Calculated properties

Task: estimate the r²SCAN result for a Ga atom (bonded to 4 O; 3.70 Å from the defect) at an O vacancy holding one H (charge -1; as H on metal; the missing O was bonded to 3 Ga; nearest metals Ga at 1.6 Å, Ga at 1.7 Å, Ga at 2.1 Å, Ga at 3.2 Å and Ga at 3.6 Å) in a-GaZnO (Ga:Zn = 5:1) (remark: not checked against measurements; a learned potential made the glass; metals trap two of the electrons; without the cell's charged background, about 0.2 eV higher per unit of positive charge; with the core hole its sign may differ).
Answer: Ga 1s binding energy shift in the initial-state approximation, relative to the Ga mean in the pristine film 0.26 eV and change in the atom's initial-state Ga 1s binding energy on introducing the defect 0.08 eV

Task: estimate the r²SCAN result for an In atom (bonded to 5 O; 2.69 Å from the defect) at interstitial H (charge -1; as a hydroxyl; nearest metals Ga at 2.6 Å, In at 2.7 Å, In at 2.8 Å, In at 3.0 Å and In at 3.4 Å) in a-In–Ga–Zn–O with cation ratio In:Ga:Zn = 3:2:1 (remark: such values missed their lab check, which had only other elements; a learned potential made the glass; it may ionize in a larger cell; metals trap two of the electrons, and in HSE06 such forms are almost never as stable as charge +1).
Answer: ¹¹⁵In NQCC (C_Q) -315 MHz and EFG tensor asymmetry 0.86